First-principles data

Calculations on ScBi3S6 (010) [P2_1/m, monoclinic] (7.7 Å film) with r²SCAN yield a VBM depth below vacuum of 5.68 eV.
Calculations on VW2Cr3 (110) [P4/mmm, tetragonal] (8.4 Å film) with r²SCAN yield an average nearest-neighbor distance ⟨dNN⟩ of 2.496 Å, a height difference between the highest and lowest nuclei in the film of 6.267 Å and a shortest interatomic contact of 2.454 Å.
With r²SCAN+D3(BJ), we obtain for a two-dimensional (2D) nanosheet of UB2O6 [C2, monoclinic] (3 layers) an average nearest-neighbor distance ⟨dNN⟩ of 1.484 Å, a thickness between the outermost atoms of 12.20 Å and a mean interlayer spacing ⟨d⟩ of 4.358 Å.
Calculations on the (10-11) surface of Co3Cu2 [R-3m] (4.3 Å film) with r²SCAN yield a surface energy γ of 2.27 J/m2.